Simulation summary

compound, symmetry, case, measured, theory, remark, result
Ca2Ta2O7, C2/m, "Mo at the Ta position (Mo_{Ta}), 1 in every 6 substituted", -, M08-HX, doubtful, calculated maximum gap around the Fermi energy 5.781 eV
wurtzite GaN, -, "Zr at the Ga position (Zr_{Ga}), 1 in every 18 substituted", "undoped GaN (hexagonal, P63mc): band gap = 3.4 eV", HSE, -, calculated maximum gap around the Fermi energy 3.014 eV; calculated energy gap between occupied and unoccupied states 0.000 eV
CaGa2As2, P63/mmc, "Bi substituting for As, 3.57% Bi", -, GW (G0W0@r²SCAN), -, calculated maximum gap around the Fermi energy 0.592 eV; calculated energy gap between occupied and unoccupied states 0.592 eV
MgCd4SeTe4, Cm, "neutral Kr interstitial, 30-atom cell", -, r²SCAN, -, calculated maximum gap around the Fermi energy 1.240 eV; calculated energy gap between occupied and unoccupied states 1.240 eV
tetragonal AgInS2, -, "Cd at the In position (Cd_{In}), 1 in every 8 substituted", "undoped AgInS2 (chalcopyrite, I-42d): band gap = 1.9 eV (direct, at unspecified low temperature, electroreflectance)", HSE, -, calculated maximum gap around the Fermi energy 1.489 eV; calculated energy gap between occupied and unoccupied states 0.000 eV
ZnSe, R3m, -, ZnSe (F-43m): band gap = 2.8 eV (bulk), DD-r²SCANH, -, calculated maximum gap around the Fermi energy 2.866 eV; calculated energy gap between occupied and unoccupied states 2.866 eV
Sn3Ge4SeTe6, R3m, -, -, HSE, -, calculated maximum gap around the Fermi energy 0.412 eV; calculated energy gap between occupied and unoccupied states 0.412 eV
UB2O6, -, sheet, -, r²SCAN, -, calculated maximum gap around the Fermi energy 2.885 eV; calculated energy gap between occupied and unoccupied states 2.885 eV
SrPb3Te4, Cmmm, "Ba substituting for Sr, 1 in 4", -, HSE, -, calculated maximum gap around the Fermi energy 1.472 eV; calculated energy gap between occupied and unoccupied states 1.472 eV
AlSeO4F, P-1, "neutral native F interstitial (F_{i}), calculated in a cell of 28 atoms", -, DD-r²SCANH, -, calculated maximum gap around the Fermi energy 6.307 eV; calculated energy gap between occupied and unoccupied states 6.307 eV; net μ_spin per cell 1 Bohr magnetons; max. atomic spin moment ms 0.698 Bohr magnetons
LaSc2BiO6, Pmm2, "neutral vacant Sc site (Va_{Sc}), calculated in a cell of 30 atoms", -, DD-r²SCANH, -, calculated maximum gap around the Fermi energy 3.689 eV; calculated energy gap between occupied and unoccupied states 3.689 eV; net μ_spin per cell 1 Bohr magnetons; max. atomic spin moment ms 0.561 Bohr magnetons
Ag2PbMnCl6, R-3, "neutral native Cl interstitial (Cl_{i}), calculated in a cell of 30 atoms", -, DFT-LDA, -, calculated maximum gap around the Fermi energy 0.829 eV; calculated energy gap between occupied and unoccupied states 0.248 eV
Cd5Zn3S6Te2, R3m, -, -, HSE, -, calculated maximum gap around the Fermi energy 0.310 eV; calculated energy gap between occupied and unoccupied states 0.310 eV
LiLa2FeO6, R-3, "Lu substituting for La, 25% Lu", -, optB88-vdW, not the ground state, calculated maximum gap around the Fermi energy 0.700 eV; calculated energy gap between occupied and unoccupied states 0.700 eV
BiGaO3, Pnma, "neutral vacant Ga site (Va_{Ga}), calculated in a cell of 40 atoms", -, GGA-PBEsol, -, calculated maximum gap around the Fermi energy 2.410 eV; calculated energy gap between occupied and unoccupied states 0.000 eV
KYIn2Cl6, R3, "Sr at the Y position (Sr_{Y}), 1 in every 4 substituted", -, DD-r²SCANH, doubtful, calculated maximum gap around the Fermi energy 2.588 eV
RbNaO, P4/nmm, "neutral vacant Rb site (Va_{Rb}), calculated in a cell of 24 atoms", -, DD-r²SCANH, -, calculated maximum gap around the Fermi energy 2.821 eV; calculated energy gap between occupied and unoccupied states 1.590 eV; net μ_spin per cell 1 Bohr magnetons; max. atomic spin moment ms 0.694 Bohr magnetons
tetragonal BaWO4, -, -, -, HSE, -, calculated maximum gap around the Fermi energy 6.232 eV; calculated energy gap between occupied and unoccupied states 6.232 eV
BaSrGa4O8, Imm2, "Pb at the Ga position (Pb_{Ga}), 1 in every 8 substituted", -, HSE, -, calculated maximum gap around the Fermi energy 1.786 eV; calculated energy gap between occupied and unoccupied states 1.292 eV; net μ_spin per cell 1 Bohr magnetons; max. atomic spin moment ms 0.218 Bohr magnetons
SrCa5O6, C2/m, "Na at the Ca position (Na_{Ca}) (site 1 of 3), 1 in every 15 substituted", -, DD-RSH-CAM, -, calculated maximum gap around the Fermi energy 4.965 eV; calculated energy gap between occupied and unoccupied states 1.619 eV; max. atomic spin moment ms 0.510 Bohr magnetons
CdZn4O5, Imm2, "As at the O position (As_{O}) (next to 2 Cd and 2 Zn), 1 in every 15 substituted", -, GW (G0W0@r²SCAN), doubtful, calculated maximum gap around the Fermi energy 0.761 eV; calculated energy gap between occupied and unoccupied states 0.761 eV
Bi2Se3O10, C2/c, "Co substituting for Bi, 1 in 4", -, HSE, -, calculated maximum gap around the Fermi energy 2.592 eV; calculated energy gap between occupied and unoccupied states 2.592 eV; net μ_spin per cell 4 Bohr magnetons; max. atomic spin moment ms 3.111 Bohr magnetons
Ruddlesden-Popper Ba2SnO4, I4/mmm, "Ge substituting for O (next to 1 Sn), 1 in 20", -, GGA-PBEsol, doubtful, calculated maximum gap around the Fermi energy 0.934 eV
Na2CdGeSe4, I-4, -, -, r²SCAN, -, calculated maximum gap around the Fermi energy 2.057 eV; calculated energy gap between occupied and unoccupied states 2.057 eV